Relaxed structures from a DFT study of a free-standing 0.77 nm diameter [100] nanowire of Pt2Si (I4/mmm); 12 atoms per repeat

They can include metastable forms, forms that only their symmetry keeps from distorting, and reference structures, such as a clean host or a free molecule. Many lattices were held, and may come from another functional.

A wire (8 Pt and 4 Si atoms), relaxed in PBEsol:
12
Lattice="3.9467 0 0 0 18.2 0 0 -9.1 15.7617" pbc="T F F"
Si 1.973 5.19 5.178
Pt 1.973 3.17 6.36
Pt 0 5.175 6.419
Pt 0 1.412 6.502
Pt 1.973 7.095 6.545
Si 0 3.228 7.881
Si 0 7.288 7.881
Pt 1.973 7.095 9.217
Pt 0 1.412 9.26
Pt 0 5.175 9.343
Pt 1.973 3.17 9.402
Si 1.973 5.19 10.584

A wire (8 Pt and 4 Si atoms), relaxed in r2SCAN:
12
Lattice="3.9467 0 0 0 18.2 0 0 -9.1 15.7617" pbc="T F F"
Si 1.973 5.202 5.186
Pt 1.973 3.171 6.352
Pt 0 5.173 6.423
Pt 0 1.399 6.45
Pt 1.973 7.112 6.54
Si 0 3.174 7.881
Si 0 7.314 7.881
Pt 1.973 7.112 9.222
Pt 0 1.399 9.311
Pt 0 5.173 9.338
Pt 1.973 3.171 9.409
Si 1.973 5.202 10.576
